Simulation summary

## Ru (P6_3/mmc, hexagonal), Ru-site Hf at the energy barrier top for 1/3[1-100] shear on (0001)
DFT-r2SCAN results
Bader charge of Hf (on the site nearest the fault plane): 1.62 e
distance from Hf to its nearest atom (on the site nearest the fault plane): 2.682 Å
Bader charge of Hf (far from the fault): 1.61 e
distance from Hf to its nearest atom (far from the fault): 2.708 Å
relaxation volume (far from the fault): 6.2 Å³

## HfZrO4 (Pc), F on O's site next to a vacancy of Zr, polar orthorhombic phase, Hf and Zr in alternate (001) planes, charge -1, on the O site with 2 Hf at 2.04 to 2.13 Å and 1 Zr at 2.17 Å, atom: Hf with 6 O at 2.05 to 2.24 Å and 1 F at 2.13 Å, 2.1 Å from the defect
DFT-r2SCAN results
Bader charge of Hf (ground state): 2.66 e
change in the Bader charge of Hf (from the perfect crystal): 0.00 e

## monoclinic HfO2(-111) hydroxylated to 2.3 bridged and 2.3 terminal OH groups/nm², surface Hf atom (bonded to 6 O, and to O of the adsorbate; 1.8 Å below the adsorbate-free surface's top heavy atom; one of 2 alike) beside the adsorbed product of the step OH* + CF3COOH → O2CCF3* + H2O, adsorbate coverage of 0.76 per nm²
r²SCAN on r²SCAN+rVV10 geometries results
remark: the product may have lower forms
Bader charge of Hf (ground state): 2.67 e
Bader charge of Hf (with the core hole, counting its charge): 2.81 e

## (101) surface of α-cristobalite SiO2 with a single-silanol density of 4.9 nm⁻², Hf atom (in Cl2H3HfN2; bonded to 2 N and 2 Cl, and to 2 O of the surface) of the adsorbed product of the step O-HfCl3* + N2H4 → O-HfCl2(NHNH2)* + HCl (earlier: HfCl4 binds at O-H and loses Cl as HCl), adsorbate coverage of 0.61 per nm²
r²SCAN on r²SCAN+rVV10 geometries results
remark: the product may have lower forms
Bader charge of Hf (ground state): 2.48 e
Bader charge of Hf (with the core hole, counting its charge): 2.55 e
adsorbate's gain of Bader electrons with the core hole (which overstates the charge transfer): 0.29

## Nb (Im-3m, cubic), Nb-site Hf at the energy barrier top for 1/2[1-11] shear on (110)
DFT-r2SCAN results
Bader charge of Hf (on the site nearest the fault plane): 0.71 e
distance from Hf to its nearest atom (on the site nearest the fault plane): 2.905 Å
Bader charge of Hf (far from the fault): 0.74 e
distance from Hf to its nearest atom (far from the fault): 2.926 Å
relaxation volume (far from the fault): 3.7 Å³

## pristine (001) facet of C54-type TiSi2, Hf atom (bonded to 4 I, and to 2 Si and 2 Ti of the surface) of intact adsorbed HfI4, adsorbate coverage of 0.64 per nm²
r²SCAN on r²SCAN+rVV10 geometries results
remark: the thin slab distorts; the surface is metastable, as it has a lower form
Bader charge of Hf (ground state): 1.52 e
Bader charge of Hf (with the core hole, counting its charge): 1.01 e
adsorbate's gain of Bader electrons with the core hole (which overstates the charge transfer): 1.29

## an extra Hf atom in amorphous W2N, relaxed from the largest voids, mean over sites
DFT-r2SCAN results
remark: a learned potential made the glass
Bader charge of Hf (at the easiest hop's saddle): 1.97 e
Bader volume of Hf (at the easiest hop's saddle): 12.9 Å³
magnetic moment of Hf (at the easiest hop's saddle): 0.0 μB
distance from Hf to its nearest atom (at the easiest hop's saddle): 2.04 Å

## bare Ge(100), with buckled dimers (p(2×2)), Hf atom (in C6H18HfN3; bonded to 3 N, and to 2 Ge of the surface) of the adsorbed product of the step Hf(NMe2)4 → Hf(NMe2)3* + NMe2*, coverage 0.78 per nm²
r²SCAN on r²SCAN+rVV10 geometries results
remark: the product may have lower forms; less sure, as electrons probably drifted into a level that the hole pulls down
Bader charge of Hf (with the core hole, counting its charge): 1.93 e
adsorbate's gain of Bader electrons with the core hole (which overstates the charge transfer): 0.65

## β-Si3N4(0001) slab terminated by 6.0 NH2 and 6.0 NH per square nanometer of surface, Hf atom (in HfI3; bonded to 3 I, and to 4 N of the surface) of the adsorbed product of the step N-H* + HfI4 → N-HfI3* + HI, adsorbate coverage of 0.67 per nm²
r²SCAN on r²SCAN+rVV10 geometries results
remark: the product may have lower forms
Bader charge of Hf (ground state): 2.31 e
Bader charge of Hf (with the core hole, counting its charge): 2.16 e
adsorbate's gain of Bader electrons with the core hole (which overstates the charge transfer): 0.53

## clean CoSi2(111) with the surface stacking sequence Si/Co/Si, Hf atom (in Cl3Hf; bonded to 3 Cl, and to 4 Si and 3 Co of the surface) of reacted HfCl4 (split into Cl3Hf (on Co and Si) and Cl (on Co and Si)), adsorbate coverage of 0.91 per nm²
r²SCAN on r²SCAN+rVV10 geometries results
remark: other products may be lower
Bader charge of Hf (ground state): 2.01 e
Bader charge of Hf (with the core hole, counting its charge): 1.64 e
adsorbate's gain of Bader electrons with the core hole (which overstates the charge transfer): 1.24

## monoclinic HfO2(010) between TiN(001) electrodes, Hf atom (bonded to 5 O at 2.06 to 2.28 Å, 1 F at 2.10 Å and 1 N at 2.45 Å; bonded to the added F; 2.6 Å into the monoclinic HfO2(010) from the electrode's outer plane) at F on O's site (2.1 Å into the monoclinic HfO2(010) from the electrode's outer plane) in a stack
DFT-r2SCAN results
remark: one small model of the interface; the stack has a lower, rebuilt form; includes a wider rearrangement of the stack; atoms move off their sites
Bader charge of Hf (ground state): 2.67 e
gain of electrons on the atom with a core hole (in the bands within about 1 eV of the Fermi level): 0.64

## Hf/1H-MoSe2 monolayer with one upper-face Se monovacancy (one Hf atom, no substrate), landing site when arriving from above
r²SCAN+rVV10 results
Bader charge of Hf: 1.27 e
Hirshfeld moment of Hf: 0.00 μB
net spin moment: 0 μB
shortest Hf-Mo distance: 2.69 Å